First-principles data

Q: What does r2SCAN+D3(BJ) give for Sb on the Te site (site 1 of 4) in HfZr$_2$Se$_2$Te$_4$ (P1) (1 out of 16)?
A: The substitution energy E$_{sub}$ is 1.53 eV.

Task: estimate the DFT (PBEsol) result for CuAs3O8 (C2/m) (remark: doubtful).
Answer: lattice parameter b 5.300 angstrom and cell length c 7.393 angstrom

Q: What does r2SCAN meta-GGA give for a neutral missing Mo atom in MoPtNi$_2$ (I4/mmm) (32-site supercell, all Δμ = 0 relative to the elemental phases)?
A: The formation energy is 0.99 eV.

Task: estimate the r2SCAN+D4 result for Cs on the K site in KGaH (C2/m) (1 out of 24).
Answer: substitution energy E$_{sub}$ 0.22 eV

Task: estimate the HSE06 hybrid DFT result for Hf$_5$Rh$_4$Cu(110) (P4/mmm) (9.2 Å thick film).
Answer: DOS within ~0.2 eV of E$_F$ 0.445 states/eV per atom

Task: estimate the r2SCAN meta-GGA result for Pd$_4$Cd$_3$Ag$_2$ (Immm).
Answer: mean atomic volume 16.9 Å3/atom

Task: estimate the PET-OMat-S (machine-learned potential) result for Na substituting for Ta (site 2 of 2) in 4Hb-TaS2 (P63/mmc) (1 in 12) (remark: doubtful: it includes the strain energy of another functional's geometry).
Answer: substitution energy E$_{sub}$ 3.17 eV

Task: estimate the r2SCAN+rVV10 result for double perovskite Sr$_2$CoOsO$_6$(100) (I4/m) (11.0 Å thick film) (remark: doubtful: the run may have ended in a false, metastable or unconverged electronic or spin state).
Answer: VBM depth below vacuum 4.59 eV

Q: What does DFT (PBEsol) give for the (0001) surface of Ni3Sn4 (R-3m) (8.7 Å film)?
A: The DOS within ~0.2 eV of E$_F$ is 0.598 states/eV per atom.

Q: What does rSCAN give for CsKS2 (Imm2)?
A: The calculated VBM–CBM gap is 2.00 eV.

Task: estimate the MS1 result for AgBi2Se3Cl (P21/m) (remark: doubtful: it includes the strain energy of another functional's geometry).
Answer: ΔE$_f$ -0.35 eV per atom

Task: estimate the HSE06 hybrid DFT result for Ti$_3$CrAl$_2$C$_2$ (P3m1).
Answer: DOS within ~0.4 eV of E$_F$ 0.312 states/eV per atom

Q: What does r2SCAN+SOC give for Zn on the Al site in Ca$_3$AuAl$_3$Ge$_2$ (P31m) (1 out of 9)?
A: The DOS within ~0.4 eV of E$_F$ is 0.159 states/eV per atom.

Task: estimate the DFT (PBEsol) result for the (101) surface of Ba2Sr4Bi3O2 (I4/mmm) (9.9 Å film).
Answer: workfunction 2.84 eV

Task: estimate the r2SCAN meta-GGA result for WRu$_2$Zn (P4/mmm).
Answer: DOS within ~0.2 eV of E$_F$ 0.481 states/eV per atom and mean carrier speed at the Fermi energy 4.065 10⁵ m/s

Task: estimate the OFR2 result for the (110) surface of C49 TiSi2 (Cmcm) (17.0 Å film).
Answer: DOS within ~0.2 eV of E$_F$ 0.349 states/eV per atom

Q: What does HSE06 hybrid DFT give for NaIrS$_2$(10-10) (P-3m1) (6.3 Å thick film)?
A: The E$_{vac}$ − E$_{CBM}$ is 4.40 eV.

Q: What does HSEsol give for Ni$_2$As(111) (Fm-3m) (9.3 Å thick film)?
A: The calculated VBM–CBM gap is 0.00 eV.

Task: estimate the SCAN+rVV10 result for BaSrCa$_4$P$_2$Sb$_2$ (I4mm).
Answer: mean atomic volume 36.3 Å3/atom

Q: What does r2SCAN meta-GGA give for As on the N site in rock-salt hafnium(III) nitride (1 out of 27)?
A: The a is 4.563 angstrom, the ⟨d⟩ from the doped site to its 6 NNs is 2.471 angstrom and the change in average atomic volume is 2.516 %.

Task: estimate the DFT (PBEsol) result for Y$_2$Pd$_6$PS$_7$ (Cm) (small pair separation).
Answer: DOS within ~0.4 eV of E$_F$ 0.258 states/eV per atom

Task: estimate the WC result for TiMo$_2$W$_3$PtAl (P1).
Answer: DOS within ~0.4 eV of E$_F$ 0.906 states/eV per atom

Task: estimate the SCAN+rVV10 result for potassium chromium disulfide(10-10) (P-3m1) (9.3 Å thick film) (remark: doubtful: it includes the strain energy of another functional's geometry).
Answer: γ$_{surf}$ 0.65 J/m^2

Task: estimate the PBEsol0 result for In on the Tl site in Tl$_2$SnF$_2$Cl$_4$ (C2/m) (1 out of 8).
Answer: calculated widest band gap in the vicinity of the Fermi level 4.139 eV and calculated gap between the highest occupied and lowest unoccupied levels 4.139 eV